Computed values

Formula; Symmetry; Theory; Remark; Formation enthalpy [eV/atom]
Ti3Mn3InSb; Amm2; LDA; doubtful: it includes the strain energy of another functional's geometry; 0.00